According to r²SCAN + a Boltzmann size-effect model, Li2PdAl (space group F-43m) ((001) top surface, current in that plane and perpendicular to [110], single crystal with fully diffuse surfaces) (remark: not checked against measurements; its bulk resistivity comes from a calculation that missed its lab check) has a film resistivity ρ at t = 5 nm, T = 295 K of 16.7 μΩ·cm, a film resistivity ρ at t = 10 nm, T = 295 K of 12.2 μΩ·cm and a film resistivity ρ at t = 20 nm, T = 295 K of 9.74 μΩ·cm.

According to r²SCAN + a Boltzmann size-effect model, aluminum diboride (AlB2) (space group P6/mmm) (averaged over orientations, single crystal with fully diffuse surfaces) (remark: not checked against measurements; its bulk resistivity comes from a calculation that missed its lab check) has a film resistivity ρ at t = 5 nm, T = 295 K of 12.6 μΩ·cm, a film resistivity ρ at t = 10 nm, T = 295 K of 8.57 μΩ·cm, a film resistivity ρ at t = 20 nm, T = 295 K of 6.31 μΩ·cm and a film resistivity ρ at t = 50 nm, T = 295 K of 4.82 μΩ·cm.

According to PBEsol + a Boltzmann size-effect model, SrAg2Ge2 (space group I4/mmm) (averaged over orientations, single crystal with fully diffuse surfaces) (remark: not checked against measurements; its bulk resistivity comes from a calculation that missed its lab check) has a film resistivity ρ at t = 5 nm, T = 295 K of 27.3 μΩ·cm, a film resistivity ρ at t = 10 nm, T = 295 K of 20.2 μΩ·cm, a film resistivity ρ at t = 20 nm, T = 295 K of 16.3 μΩ·cm and a film resistivity ρ at t = 50 nm, T = 295 K of 14.0 μΩ·cm.

According to RPBE + a Boltzmann size-effect model, LuNi4B (space group P6/mmm) (averaged over orientations, single crystal with fully diffuse surfaces) (remark: not checked against measurements; its bulk resistivity comes from a calculation that missed its lab check) has a film resistivity ρ at t = 5 nm, T = 295 K of 41.5 μΩ·cm, a film resistivity ρ at t = 10 nm, T = 295 K of 31.7 μΩ·cm, a film resistivity ρ at t = 20 nm, T = 295 K of 26.4 μΩ·cm and a film resistivity ρ at t = 50 nm, T = 295 K of 23.3 μΩ·cm.

At the r²SCAN + a Boltzmann size-effect model level, B2 IrAl ((001) top surface, current along [100], single crystal with fully diffuse surfaces) (remark: not checked against measurements; its bulk resistivity comes from a calculation that missed its lab check) shows a film resistivity ρ at t = 5 nm, T = 295 K of 37.3 μΩ·cm, a film resistivity ρ at t = 10 nm, T = 295 K of 21.4 μΩ·cm and a film resistivity ρ at t = 20 nm, T = 295 K of 12.8 μΩ·cm.

According to r²SCAN + a Boltzmann size-effect model, SrNi2Ge (space group P63/mmc) ((10-10) top surface, current in that plane and perpendicular to [-12-10], single crystal with fully diffuse surfaces) (remark: not checked against measurements; its bulk resistivity comes from a calculation that missed its lab check) has a film resistivity ρ at t = 5 nm, T = 295 K of 238 μΩ·cm, a film resistivity ρ at t = 10 nm, T = 295 K of 168 μΩ·cm and a film resistivity ρ at t = 20 nm, T = 295 K of 129 μΩ·cm.

According to r²SCAN with spin–orbit coupling + a Boltzmann size-effect model, A15 Mo3Sn (space group Pm-3n) (averaged over orientations, single crystal with fully diffuse surfaces) (remark: not checked against measurements; its bulk resistivity comes from a calculation that missed its lab check) has a film resistivity ρ at t = 5 nm, T = 295 K of 27.6 μΩ·cm, a film resistivity ρ at t = 10 nm, T = 295 K of 22.7 μΩ·cm, a film resistivity ρ at t = 20 nm, T = 295 K of 20.3 μΩ·cm and a film resistivity ρ at t = 50 nm, T = 295 K of 19.0 μΩ·cm.

At the r²SCAN + a Boltzmann size-effect model level, ScRh3 (space group Pm-3m) ((110) top surface, current along [001], single crystal with fully diffuse surfaces) (remark: not checked against measurements; its bulk resistivity comes from a calculation that missed its lab check) shows a film resistivity ρ at t = 5 nm, T = 295 K of 22.3 μΩ·cm, a film resistivity ρ at t = 10 nm, T = 295 K of 18.3 μΩ·cm and a film resistivity ρ at t = 20 nm, T = 295 K of 16.1 μΩ·cm.